Compound & Symmetry & Case & Method & Lowest static frequency in the superlattice at 300 K by SCPH in a potential corrected to r2SCAN [cm⁻¹] & Static frequency of the softest mode that doubles the cell at 300 K by SCPH in a potential corrected to r2SCAN [cm⁻¹] & Static frequency of the lowest optical mode at Γ at 300 K by SCPH in a potential corrected to r2SCAN [cm⁻¹] & Anharmonicity σ, with zero-point motion, at 300 K by SCPH in a potential corrected to r2SCAN & Volume at 300 K by SCPH in a potential corrected to r2SCAN [Å³ per atom] & Vibrational free energy at 300 K by SCPH in a potential corrected to r2SCAN [meV per atom] \\
\hline
cubic Y4AlS3 & Pm-3m, no. 221 & temperature: 300 & self-consistent phonons (a learned potential corrected by r2SCAN, on DFT's structure as the potential relaxed it when warm) & 58 & 74 & 95 & 0.17 & 22.93 & -9.1 \\